Calculated properties

We ran vdW-DF-cx on In-site Na in GaInO<sub>3</sub> II (1-in-6 replacement) and found that its net μ<sub>spin</sub> per cell is 2 μ_B and its highest spin moment of any atom is 0.212 μ_B.
We ran N12 on Ta-site Sc in M'-yttrium tantalate (1-in-4 replacement) and found that its net μ<sub>spin</sub> per cell is 2 μ_B and its highest spin moment of any atom is 0.572 μ_B.
We ran PBEsol+SOC on In substituting for Fe in LiLa2FeO6 [R-3] (1 in 4) (remark: not the ground state) and found that its net μ<sub>spin</sub> per cell is 6.985 μ_B, its highest spin moment of any atom is 2.284 μ_B and its largest orbital moment magnitude on any atom is 0.005 μ_B.
When a neutral vacant Br site in TaOCl<sub>2</sub>Br [C2/m, no. 12] (30 atoms per supercell) is calculated with rVV10, the net μ<sub>spin</sub> per cell is 1 μ_B and the highest spin moment of any atom is 0.193 μ_B.
When Sb substituting for Mo in wolframite-type MgMoO4 [P2/c] (1 in 4) is calculated with mTASK, the net μ<sub>spin</sub> per cell is 1.002 μ_B and the highest spin moment of any atom is 0.342 μ_B.
When Tl-site Hg in TlCsTe [P3m1, no. 156] (1-in-9 replacement) is calculated with r2SCAN, the net μ<sub>spin</sub> per cell is 1 μ_B and the highest spin moment of any atom is 0.176 μ_B.
We ran PBEsol on neutral interstitial Zn in Zn<sub>2</sub>Mg<sub>2</sub>S<sub>3</sub>Te [P3m1, no. 156] (32 atoms per supercell) (remark: doubtful) and found that its net μ<sub>spin</sub> per cell is 0.104 μ_B and its highest spin moment of any atom is 0.023 μ_B.
When Al-site W (4-fold site) in brownmillerite-type dicalcium aluminate (1-in-8 replacement) is calculated with MVS, the net μ<sub>spin</sub> per cell is 0.996 μ_B and the highest spin moment of any atom is 0.683 μ_B.